Calculated properties

A surface O atom (bonded to Si, and to N of the adsorbate; 0.1 Å below the adsorbate-free surface's top heavy atom) beside reacted NH (turned into NH2 (with H from the slab, on O)) on α-cristobalite SiO2(101) with 4.9 single silanols per nm² (coverage 0.61 per nm²) was studied in PBEsol ΔSCF on r2SCAN+rVV10 geometries (remark: its lab check passed, but had no case like this; other products may be lower), where its O 1s binding energy (referenced to the vacuum level of the adsorbate-free surface, calibrated to one measured line) equals 538.86 eV and its XPS chemical shift of O 1s from the substrate component equals 0.92 eV.

Within LAK on r2SCAN geometries, a Ga atom (bonded to 4 O; 3.70 Å from the defect) at an O vacancy holding one H (charge -1; as H on metal; the missing O was bonded to 1 In and 2 Zn; nearest metals Zn at 1.9 Å, In at 2.4 Å, Zn at 2.8 Å, Ga at 3.2 Å and Ga at 3.4 Å) in low-density non-crystalline InGaZnO4 (mass density 5.24 g/cm³) (remark: such values missed their lab check; a learned potential made the glass; metals trap two of the electrons, and in HSE06 such forms are almost never as stable as charge +1) is found to have a NQCC C_Q for Ga-71 of 13.4 MHz.

Within DD-r2SCAN, a substitutional Fe impurity (Fe_Si) in diamond cubic silicon (net spin 4 μB at charge 0 and 5 μB at charge -1) (remark: the spin is unsure; from an extrapolated curve; such barriers missed their lab check, and real ones can be far lower) is found to have a classical activation energy for hole capture at charge -1, from the CC diagram of 0.48 eV.

the bond-breaking step MoF2* → MoF* + F* on nitrogen-precovered molybdenum (110), 8.0 N nm⁻² (1.12 nm² cell) was studied in RPBE//rev-vdW-DF2 (remark: this method puts whole depositions too far uphill; the surface itself rearranges), where its reaction energy relative to isolated adsorbed species, without coadsorbate interactions equals 0.31 eV.

Within r2SCAN meta-GGA, the F–Al complex (F_i–Al_Hf) in baddeleyite-type hafnium oxide (charge -2, on the O site with 3 Hf at 2.04 to 2.14 Å, atom: Al with 5 O at 1.83 to 2.13 Å, part of the defect) is found to have a ground-state q_Bader(Al) of 2.50 e.

A surface Ru atom (bonded to 10 Ru; 0.7 Å below the surface's top heavy atom; one of 8 alike) of bare Ru(10-10) surface was studied in RPBE ΔSCF on r2SCAN+rVV10 geometries, where its binding energy Eb of the ruthenium 3d5/2 level with respect to the Fermi energy after calibration to one experimental line equals 279.84 eV and its XPS chemical shift of Ru 3d5/2 from the substrate component equals -0.15 eV.

F at the Mo(110)/TiN(111) coincidence interface with N-terminated TiN (substituting on the most open Mo site, one solute atom per 0.98 nm², matched at 14:13 surface cells, rotated by 0.8°, TiN strained by 0.2% and -2.7%) was studied in r2SCAN meta-GGA (remark: not checked against measurements; an idealized interface, with no sites tried inside the TiN), where its dopant or impurity segregation energy, bulk Mo substitutional site as zero (negative if trapped) equals -0.71 eV.

Within DFT-LDA, t-Hf0.5Zr0.5O2 (space group P42/nmc) co-doped with 6.25% Y and 6.25% Sc on cation sites plus 3.12% compensating V_O per O site (stress-free, one quasi-random Hf14Zr14Y2Sc2O62 cell) (remark: not checked against measurements) is found to have an average ion-clamped dielectric constant ε∞ of 5.28.